Task: estimate the HSE06 hybrid DFT result for a neutral Sc vacancy (V_Sc) in Al₂In₃Sc₃N₈ (P3m1) (supercell size: 32 atoms, reference: pure elements) (remark: doubtful: it includes the strain energy of another functional's geometry).
Answer: energy of formation 9.81 eV

Task: estimate the r2SCAN+D4 result for neutral Ga on the Cu site (Ga_Cu) (site 2 of 2) in GaInCu₆ (P6̄m2) (supercell size: 24 atoms, reference: pure elements).
Answer: energy of formation 0.08 eV

Task: estimate the DFT-LDA result for a neutral Zr vacancy (V_Zr) in ZrCuBr₆ (C2) (supercell size: 32 atoms, reference: pure elements) (remark: doubtful: it includes the strain energy of another functional's geometry).
Answer: energy of formation 8.68 eV

Task: estimate the BEEF-vdW result for a neutral La vacancy in CaLaNi4In2 (Pmm2) (32-atom cell, from the pure elements) (remark: doubtful: it includes the strain energy of another functional's geometry).
Answer: energy of formation 2.68 eV

Q: What does HSE06 hybrid DFT give for a neutral Hf vacancy (V_Hf) in Al₃Zr₂Hf₂ (Cmmm) (supercell size: 28 atoms, reference: pure elements) (remark: doubtful: it includes the strain energy of another functional's geometry)?
A: The energy of formation is 2.55 eV.

Task: estimate the DFT (PBEsol) result for a neutral Lu vacancy (V_Lu) in LuLi₃Br₆ (C2) (supercell size: 50 atoms, reference: pure elements).
Answer: energy of formation 10.13 eV

Q: What does r2SCAN+rVV10 give for a neutral Se vacancy (site 1 of 6) in TaWMoSe6 (Cm) (27-atom cell, from the pure elements)?
A: The energy of formation is 3.11 eV.

Task: estimate the vdW-DF2 result for a neutral Te vacancy (V_Te) (next to 4 Zn) in Zn₄Cd₄S₅Te₃ (P3m1) (supercell size: 48 atoms, reference: pure elements) (remark: doubtful: it includes the strain energy of another functional's geometry).
Answer: energy of formation 1.48 eV

Q: What does DFT (PBEsol) give for a neutral Cu-on-In antisite in NbCuIn2 (P4/mmm) (32-atom cell, from the pure elements) (remark: doubtful)?
A: The energy of formation is 0.19 eV.

Q: What does PET-OMat-S (machine-learned potential) give for a neutral Al vacancy (V_Al) (next to 8 Al, 2 Mo and 2 Ta) in Al₈CuMoTa (Cm) (supercell size: 33 atoms, reference: pure elements)?
A: The energy of formation is 1.72 eV.

Task: estimate the vdW-DF-C09 result for neutral Au on the Ca site (Au_Ca) in Ga₄Au₂YCa (Amm2) (supercell size: 32 atoms, reference: pure elements) (remark: doubtful: it includes the strain energy of another functional's geometry).
Answer: energy of formation 2.56 eV

Task: estimate the r2SCAN+rVV10 result for a neutral Sn-on-Ca antisite (5-fold site) in Ca2SnS4 (Ama2) (28-atom cell, from the pure elements).
Answer: energy of formation 4.09 eV

Q: What does HSE06 hybrid DFT give for a neutral Y vacancy (V_Y) in In₃Sc₂Y₂N₇ (C2/m) (supercell size: 42 atoms, reference: pure elements) (remark: doubtful: it includes the strain energy of another functional's geometry)?
A: The energy of formation is 9.79 eV.

Q: What does DFT-LDA give for neutral Al on the Ta site (Al_Ta) in Al₆CuTa (P4/mmm) (supercell size: 32 atoms, reference: pure elements) (remark: doubtful: it includes the strain energy of another functional's geometry)?
A: The energy of formation is 0.63 eV.

Q: What does r2SCAN meta-GGA give for a neutral P-on-In antisite (site 2 of 2) in In4Ga2P3Sb3 (C2) (24-atom cell, from the pure elements)?
A: The energy of formation is 2.28 eV.

Task: estimate the rev-vdW-DF2 result for a neutral Y vacancy (V_Y) in Cu₂YAs₂ (P3̄m1) (supercell size: 30 atoms, reference: pure elements) (remark: doubtful: it includes the strain energy of another functional's geometry).
Answer: energy of formation 4.87 eV

Q: What does optB88-vdW give for neutral Ga on the Sn site (Ga_Sn) in SnGaAg₂Se₄ (I4̄) (supercell size: 40 atoms, reference: pure elements) (remark: doubtful: it includes the strain energy of another functional's geometry)?
A: The energy of formation is -1.25 eV.

Q: What does optB88-vdW give for a neutral Zn interstitial in Hg2Zn3S4Se (I-4m2) (30-atom cell, from the pure elements) (remark: doubtful: it includes the strain energy of another functional's geometry)?
A: The energy of formation is 2.06 eV.

Q: What does r2SCAN+SOC give for neutral In on the Pt site (In_Pt) (site 2 of 3) in InPt₄La₂Si₃ (P4̄m2) (supercell size: 30 atoms, reference: pure elements) (remark: doubtful: it includes the strain energy of another functional's geometry)?
A: The energy of formation is 1.61 eV.

Q: What does r2SCAN+rVV10 give for a neutral Mn vacancy (V_Mn) (site 1 of 2) in Mn₃Cs₂Se₄ (Ibam) (supercell size: 36 atoms, reference: pure elements) (remark: not the ground state; doubtful: it includes the strain energy of another functional's geometry)?
A: The energy of formation is 2.59 eV.

Q: What does DFT (PBEsol) give for a neutral Rh vacancy (V_Rh) in RhFe₄Cr (F4̄3m) (supercell size: 24 atoms, reference: pure elements) (remark: doubtful)?
A: The energy of formation is 3.38 eV.

Task: estimate the DFT (PBEsol) result for neutral Zn on the Ca site (Zn_Ca) in Zn₂CaSrAs₃ (P1̄) (supercell size: 28 atoms, reference: pure elements).
Answer: energy of formation 3.15 eV

Task: estimate the r2SCAN+SOC result for neutral N on the C site (N_C) in Ti₂Hf₄CN₅ (P3m1) (supercell size: 48 atoms, reference: pure elements) (remark: doubtful: it includes the strain energy of another functional's geometry).
Answer: energy of formation -1.50 eV

Task: estimate the r2SCAN+SOC result for a neutral Ir vacancy (V_Ir) in InIrY₂ (P4/mmm) (supercell size: 32 atoms, reference: pure elements) (remark: doubtful: it includes the strain energy of another functional's geometry).
Answer: energy of formation 1.12 eV